Computed values

According to PBE, a Pd_Rh center in cubic Laves phase CaRh₂ (1 in 16) has an electronic density of states near the Fermi level (within about 0.4 eV) of 0.982 states/eV per atom.
At the PBE level, Ag₅NiSn₂ [#25] shows an electronic density of states near the Fermi level (within about 0.4 eV) of 0.352 states/eV per atom.
According to PBE, Ga substituting for Ge (site 2 of 2) in R8 Ge [R-3] (1 in 32) has an electronic density of states near the Fermi level (within about 0.4 eV) of 0.169 states/eV per atom.
According to GFN1-xTB (tight binding), a neutral Mo-on-Nb antisite in NbMoSSe3 [P3m1] (24-atom cell) (remark: doubtful: it relaxed to a cell whose proportions differ from the given one's by over 8%) has an electronic density of states near the Fermi level (within about 0.4 eV) of 0.405 states/eV per atom.
At the PBEsol+D3 level, Be₃PBi [#25] shows an electronic density of states near the Fermi level (within about 0.4 eV) of 0.143 states/eV per atom.
Measurements on Co (P63/mmc) find an ordered moment of 1.72 μB (for Co, 0 K, neutron diffraction). According to PBEsol, Co (cobalt metal) [#227] has an electronic density of states near the Fermi level (within about 0.4 eV) of 1.231 states/eV per atom, a spin polarization around the Fermi energy of -65.74 % and a largest local magnetic moment (spin contribution) of 1.774 μB.
According to PBE, Ta substituting for Ti in C54 TiSi2 [Fddd] (under -3% of biaxial strain in the (010) plane, 1 in 12) has an electronic density of states near the Fermi level (within about 0.4 eV) of 0.327 states/eV per atom.
At the PBE level, a Ca_La center in rock-salt lanthanum monoarsenide [#225] (3.7% Ca) shows an electronic density of states near the Fermi level (within about 0.4 eV) of 0.191 states/eV per atom.
At the PBE level, Sn3Ge3Si4 [R3m] shows an electronic density of states near the Fermi level (within about 0.4 eV) of 0.068 states/eV per atom.
At the r2SCAN level, a neutral Ti_Hf center in ordered Hf₀.₂₅Ti₀.₇₅N [#221] (32-atom cell) shows an electronic density of states near the Fermi level (within about 0.4 eV) of 0.408 states/eV per atom.
At the PBEsol level, YRe₂SiB [#63] shows an electronic density of states near the Fermi level (within about 0.4 eV) of 0.512 states/eV per atom.
At the r²SCAN+rVV10 level, a S_Sb center in MgAgSb (magnesium silver antimonide) [#119] (under +1.2% of biaxial strain in the (001) plane, 1 in 8) shows an electronic density of states near the Fermi level (within about 0.4 eV) of 0.145 states/eV per atom.
According to optB88-vdW, Au₃Cu [#123] (under +1.5% of biaxial strain in the (001) plane) has an electronic density of states near the Fermi level (within about 0.4 eV) of 0.281 states/eV per atom.
At the PBEsol level, ordered ZrAs₁.₅P₀.₅ [#6] shows an electronic density of states near the Fermi level (within about 0.4 eV) of 0.187 states/eV per atom.
At the r²SCAN+rVV10 level, Si substituting for Al (4-fold site) in BaAl4 [I4/mmm] (5% Si) shows an electronic density of states near the Fermi level (within about 0.4 eV) of 0.258 states/eV per atom.
At the PBEsol level, MoReS2Te2 [Imm2] (remark: doubtful: the average over energy may be far from the value at the Fermi level itself, and can even change the other way) shows an electronic density of states near the Fermi level (within about 0.4 eV) of 0.397 states/eV per atom.